cubic Li<sub>3</sub>Sb (trilithium antimonide) (Fm-3m) was studied in r2SCAN, where its static dielectric constant κ equals 22.

Within PBEsol+U, tetragonal K<sub>2</sub>NbCl<sub>6</sub> (potassium hexachloroniobate(IV)) (P4/mnc) (remark: has imaginary modes) is found to have a static dielectric constant κ of 9.

monoclinic BaBiO(BO<sub>3</sub>) (C2/m) was studied in r2SCAN, where its static dielectric constant κ equals 17.

Within r²SCAN+U and HSE06, ludwigite-type Ni<sub>2</sub>GaO<sub>2</sub>(BO<sub>3</sub>) is found to have a static dielectric constant κ of 9.